SrIr2In2(100) (I4/mmm) (9.0-Å-thick slab) was studied in DFT-r2SCAN (remark: doubtful), where its D(E) averaged from about 0.2 eV below to about 0.2 eV above EF equals 0.451 states/eV per atom. NbV6Mo2 (C2/m) was studied in DFT-PBEsol, where its θD from the mean sound velocity equals 367.5 K. Within DFT-HSE06, Sc5CNCl7 (Cm) (pair in the middle configuration) is found to have a D(E) averaged from about 0.4 eV below to about 0.4 eV above EF of 0.117 states/eV per atom. Within WC, LaSc2Rh9(100) (C2/m) (12.6-Å-thick slab) is found to have an E_vac − EF of 4.20 eV. MgMnRhPt (F-43m) was studied in PBEsol+SOC, where its net magnetization equals 1.05 Bohr magnetons per atom. A cadmium-for-aluminum substitution (Cd_Al) (site 2 of 3) in Al3P2As (Cmc21) (sublattice concentration 1/36) was studied in DFT-r2SCAN (remark: doubtful), where its substitution energy E_sub equals 1.99 eV. Within DFT-r2SCAN, the neutral sulfur self-interstitial (S_i) in La6NSe3S2 (C2/m) (supercell size: 36 atoms) is found to have a D(E) averaged from about 0.4 eV below to about 0.4 eV above EF of 0.395 states/eV per atom. The neutral hafnium vacancy (V_Hf) (site 1 of 5) in Hf12ZrAl3 (P4/mmm) (supercell size: 32 atoms) was studied in r2SCAN+D3(BJ)-ATM+SOC, where its D(E) averaged from about 0.4 eV below to about 0.4 eV above EF equals 0.964 states/eV per atom. Within r2SCAN+SOC, Pt substituting for Au (next to 6 Bi and 2 Cu) in Au2Cu4Sn3Bi3 (P3m1) (1 in 6) (remark: doubtful: it includes the strain energy of another functional's geometry) is found to have a substitution energy E_sub of -0.57 eV. Sn4Si4C5Ge3 (P1) was studied in DFT (LDA), where its D(E) averaged from about 0.4 eV below to about 0.4 eV above EF equals 0.094 states/eV per atom. Within DFT-r2SCAN, TaZn3 (P63/mmc) is found to have an a-axis length of 5.509 Å, a unit cell dimension c of 8.932 Å, a ρ of 10.67 g/cm3, a ⟨dNN⟩ of 2.718 Å and a min. internuclear distance of 2.686 Å. The neutral copper vacancy (V_Cu) (next to 6 Al, 4 Cu and 2 Ni) in NiCu5Al4 (Cm) (supercell size: 30 atoms) was studied in DFT (LDA), where its D(E) averaged from about 0.4 eV below to about 0.4 eV above EF equals 0.333 states/eV per atom. Within DFT-PBEsol, Zr2Nb2CN (P4mm) is found to have a D(E) averaged from about 0.4 eV below to about 0.4 eV above EF of 0.723 states/eV per atom, a VRH shear modulus G of 85.72 GPa, a Hill-averaged Young's modulus of 224.3 GPa, a C11 of 335.1 GPa, a C12 of 157.2 GPa and a C13 of 119.8 GPa. Mg3CdZnS3Se2 (Cm) was studied in PET-OMAD-S (machine-learned potential), where its VRH shear modulus G equals 17.61 GPa, its Hill-averaged Young's modulus equals 47.80 GPa, its ω_max(Γ) of the simulation cell equals 347.5 1/cm, its energy relative to the composition-weighted average of Cd4ZnS3Se2 and Mg4ZnS3Se2 in their Cm forms equals 5.174 meV/atom, its Poisson's ratio (Voigt–Reuss–Hill average) equals 0.357 and its longitudinal sound velocity vl (polycrystalline) equals 4.714 km/s. Within DFT-r2SCAN, the neutral selenium vacancy (V_Se) in Tl2HgSe2 (P21/c) (supercell size: 30 atoms) is found to have an average outward breathing displacement of the defect's nearest neighbours of -1.175 Å and a max. displacement of host atoms of 1.257 Å. Within r2SCAN+D3(BJ)-ATM, a neutral Cu vacancy in Pd6AuCu2Sn3 (Pmmm) (24-atom cell) is found to have a D(E) averaged from about 0.4 eV below to about 0.4 eV above EF of 0.379 states/eV per atom. Within optB88-vdW, a (11-20) film of Ti6GaN (about 12 Å thick (on the ordered crystal's own axes), with Hf for the outermost Ti) is found to have a D(E) averaged from about 0.2 eV below to about 0.2 eV above EF of 1.184 states/eV per atom. Within r2SCAN+D3(BJ)-ATM, NaH4O2I (P-1) is found to have a theoretical largest energy gap near the Fermi level of 4.395 eV and a theoretical electronic gap between occupied and empty levels of 4.395 eV. The (11-20) surface of BaPd2Au (R-3m) (11.6 Å film) was studied in MACE-MPA-0 (machine-learned potential), where its specific surface energy equals 0.75 J/m^2. A chlorine-for-sulfur substitution (Cl_S) (site 2 of 3) in Sc5GeS5 (C2/m) (sublattice concentration 1/20) was studied in DFT-PBEsol, where its substitution energy E_sub equals 0.50 eV. Within DFT-PBEsol, TiTaPtAl3 (Amm2) is found to have a ΔHf of -0.55 eV/atom. Hf5NbIn2(100) (I4/mmm) (4.3-Å-thick slab) was studied in DFT-HSE06, where its E_vac − EF equals 4.04 eV. A copper-for-silver substitution (Cu_Ag) (next to 8 Ag and 4 Zn) in Ag4Zn (C2/m) (sublattice concentration 1/28) was studied in DFT-PBEsol, where its D(E) averaged from about 0.4 eV below to about 0.4 eV above EF equals 0.261 states/eV per atom. Within DFT-r2SCAN, TaRhNiZn (I-4m2) (remark: doubtful: the average over energy may be far from the value at the Fermi level itself, and can even change the other way) is found to have a D(E) averaged from about 0.4 eV below to about 0.4 eV above EF of 0.564 states/eV per atom. Within DFT-r2SCAN, In3Ga3PAs5 (Pm) is found to have an a-axis length of 5.856 Å, a cell parameter along the b axis of 4.134 Å and a unit cell dimension c of 12.42 Å. Within DFT-r2SCAN, NbNiSi (P4/nmm) is found to have an a-axis length of 3.552 Å, a unit cell dimension c of 6.411 Å, a ρ of 7.378 g/cm3, a ⟨dNN⟩ of 2.414 Å and a min. internuclear distance of 2.297 Å. Within r2SCAN+rVV10, a neutral Al vacancy in Ag7Al (Fm-3m) (32-atom cell, Al-rich) (remark: doubtful) is found to have a formation energy E_f of 1.33 eV. Within DFT-HSE06, the (100) surface of Rb2AgBiCl6 (I4/m) (3.7 Å film) is found to have a ⟨dNN⟩ of 2.656 Å, a film thickness t from the outermost nuclear positions of 2.358 Å and a min. internuclear distance of 2.400 Å. Within r2SCAN+SOC, Ru2Rh3Pt2 (C2/m) is found to have a mean atomic volume of 14.1 Å³/atom. Hf2WTiC4 (R3m) was studied in v2-sregTM, where its D(E) averaged from about 0.4 eV below to about 0.4 eV above EF equals 0.246 states/eV per atom. A neutral selenium-on-scandium antisite defect (Se_Sc) (site 2 of 3) in Sc5AsSe4 (Immm) (supercell size: 30 atoms) was studied in DFT (LDA), where its D(E) averaged from about 0.4 eV below to about 0.4 eV above EF equals 0.435 states/eV per atom. CdHgS2 (Pmc21) was studied in GLLB-SC, where its theoretical band-gap energy equals 1.15 eV.